| compound | space group | system | method | result |
|---|---|---|---|---|
| NiZrGeAs | P4/nmm, No. 129 | - | GAM | electronic density of states near the Fermi level (within about 0.2 eV) 0.748 states/eV per atom |
| LaNbPO | P4/nmm | - | HISS | electronic density of states near the Fermi level (within about 0.2 eV) 0.325 states/eV per atom |
| Rh4Pt | I4/m, No. 87 | (110) face, 8.5 Å film | r2SCAN+SOC | electronic density of states near the Fermi level (within about 0.2 eV) 1.579 states/eV per atom |
| IrCo7Ni2 | C2/m, No. 12 | (110) face, 9.8 Å film | DFT (PBEsol) | electronic density of states near the Fermi level (within about 0.2 eV) 1.276 states/eV per atom; spin polarisation of the electronic states near the Fermi level -62.32 %; max. atomic spin moment ms 1.932 Bohr magnetons |
| MgTi2Mo | - | (110) film, about 9 Å thick (on the ordered crystal's own axes) | DFT (r2SCAN) | electronic density of states near the Fermi level (within about 0.2 eV) 1.154 states/eV per atom |
| MgTi2Ir2 | - | (101) film, about 11 Å thick (on the ordered crystal's own axes), with Co for the outermost Ir | optPBE-vdW | electronic density of states near the Fermi level (within about 0.2 eV) 0.834 states/eV per atom |
| Sc4RhGa3 | - | (110) film, about 9 Å thick, with Sn for the outermost Ga | HSE12s | electronic density of states near the Fermi level (within about 0.2 eV) 0.642 states/eV per atom |
| TaMo6 | I4/mmm, No. 139 | - | DFT (PBEsol) | electronic density of states near the Fermi level (within about 0.2 eV) 0.494 states/eV per atom; arithmetic mean of the Voigt and Reuss shear moduli 124.5 GPa; E_VRH 323.9 GPa; second-order elastic constant C11 487.8 GPa; second-order elastic constant C12 164.8 GPa; second-order elastic constant C13 164.1 GPa |